Measurements on ZrO2 (phase not stated) find a band gap of 5.8 eV (indirect). We ran DD-r2SCANH with spin-orbit coupling on ferroelectric orthorhombic ZrO₂ and found that its calculated band gap is 6.2 eV. When LuAl₃O₆ (#146) is calculated with DFT (r2SCAN), the calculated band gap is 5.9 eV. We ran r2SCAN+rVV10 on CsLi₂Cl₃ (#139) and found that its calculated band gap is 6.2 eV. When NaSr3BiO6 (R-3c) is calculated with DFT (r2SCAN), the calculated band gap is 2.5 eV. We ran hybrid DFT (HSE06) on Na₂TlTaSe₄ (#42) and found that its calculated band gap is 2.6 eV. When InGa₂AsP₂ (#44) is calculated with hybrid DFT (HSE06), the calculated band gap is 1.5 eV. When RbGeSiH (#31) is calculated with DFT (r2SCAN), the calculated band gap is 1.3 eV. When KCu2Te2 (I4/mmm) is calculated with r2SCAN+rVV10, the calculated band gap is 0.0 eV. We ran DFT (r2SCAN) on NiSnS (#29) and found that its calculated band gap is 0.0 eV. We ran hybrid DFT (HSE06) on Tl₂TiS₃ (#11) and found that its calculated band gap is 1.1 eV. When Hg₂BOF₃ (#8) is calculated with r2SCAN+rVV10, the calculated band gap is 2.8 eV. When C₃H₃O₃N₃ (#155) is calculated with hybrid DFT (HSE06), the calculated band gap is 6.5 eV.